formula	symmetry	system	functional	remark	result	experiment
Pb$_{2}$SrCs$_{3}$Cl$_{9}$	P-3m1	-	PBE0	doubtful: it includes the strain energy of another functional's geometry	alloy formation enthalpy from the Pm-3m parent compounds CsPbCl$_{3}$ and CsSrCl$_{3}$ 3.985 meV/atom	-
GaInAsSb (11-20)	R3m	t$_{film}$ = 8.5 Å	r2SCAN	-	surface formation energy 0.37 J/m2	-
B2 CoFe	Pm-3m	(110) surface, 12.1 Å film	PBEsol	doubtful: it includes the strain energy of another functional's geometry	surface formation energy 2.60 J/m2	-
AlSb (aluminum antimonide)	F-43m	-	WC	-	theoretical band gap E$_{g}$ 1.13 eV	band gap 1.6 eV (300 K)
NbTiGe$_{2}$Si$_{2}$ (100)	C2	t$_{film}$ = 8.6 Å	PBEsol	-	D(E) averaged from about 0.2 eV below to about 0.2 eV above E$_{F}$ 0.583 states/eV per atom	-
ReMoS$_{3}$Se	P3m1	$\mathrm{Sb_{Se}}$, substituted fraction x = 1/4	PBE+rVV10L	doubtful: the cells may differ in a second way, such as a distortion that only some of them made, so their differences needn't come from the stated change	D(E) averaged from about 0.4 eV below to about 0.4 eV above E$_{F}$ 0.260 states/eV per atom	-
α-tungsten trioxide	P4/ncc	$\mathrm{N_{O}}$ (next to 1 W), with 8.33% nitrogen	LDA	-	total magnetization of the cell 1 μB; maximum spin magnetic moment on a single atom 0.205 μB	-
α-Pd$_{3}$Nb (100)	-	t$_{film}$ = 5.9 Å	PBE	-	D(E) averaged from about 0.2 eV below to about 0.2 eV above E$_{F}$ 0.971 states/eV per atom	-
VZrTe$_{8}$	P422	-	SevenNet-l3i5 (machine-learned potential)	-	formation energy -0.37 eV/atom	-
YTaO$_{4}$ (yttrium tantalate)	P2/c	(010) surface plane, t$_{film}$ = 16.1 Å	PBEsol	doubtful: it includes the strain energy of another functional's geometry	surface formation energy 0.81 J/m2	-
C2GeSi5	Cm	(010) surface, 10.6 Å film	PBE	-	work function φ 4.56 eV	-
PbFCl-type BaFI (100)	-	t$_{film}$ = 9.2 Å	PBE+D3(BJ)	-	E$_{vac}$ − E$_{VBM}$ 5.19 eV	-